First-principles data

According to r2SCAN meta-GGA, Mg solute at the Σ9 (111)/(-1-15)[1-10] asymmetric tilt GB in fcc Cu (lowest-energy site, one solute atom per 1.00 nm²) has a shortest Mg-Cu distance from the solute of 2.57 Å, a Bader charge of the Mg solute of 1.59 e and a Voronoi volume of the Mg solute of 13.5 Å³.